TaSc2Ba3O9 (P-3m1, trigonal) / GGA-PBEsol / DOS within ~0.4 eV of E_F 0.555 states/eV per atom
HfB2 (hafnium diboride), film, in (10-11) orientation,, approximately 15 Å thick, with Ti on the outermost Hf sites / GGA-PBEsol / electron work function 4.72 eV
AlPt6Y2 (C2/m, monoclinic), (0 0 1) facet, thickness t = 6.0 Å / HSE06 / calculated band gap 0.00 eV
ZnCu6Pd (P-6m2, hexagonal), Pd-site Mn, 1/6 substitution / r2SCAN+rVV10 / DOS within ~0.4 eV of E_F 0.315 states/eV per atom / near-E_F spin polarization -1.02 % / total spin magnetic moment of the cell 4.281 Bohr magnetons / max. atomic spin moment m_s 4.022 Bohr magnetons
Ir2Yb (Fd-3m, cubic), neutral N in an interstitial position, 24-atom supercell, Ir-rich conditions / r²SCAN / defect formation enthalpy ΔH_f 0.63 eV
OsCl4 (osmium tetrachloride) (Cmmm, orthorhombic), Os-site Bi, 1/6 substitution / mTASK / total spin magnetic moment of the cell 3.002 Bohr magnetons / max. atomic spin moment m_s 1.772 Bohr magnetons
SnAgBa (P4/nmm, tetragonal), (1 0 0) facet, thickness t = 12.2 Å / BEEF-vdW (remark: doubtful: it includes the strain energy of another functional's geometry) / surface energy σ 0.54 J m-2
Rh3MnSc2 (Cmmm, orthorhombic), (1 0 0) facet, thickness t = 6.5 Å / HSEsol / magnetic moment 0.80 μB per atom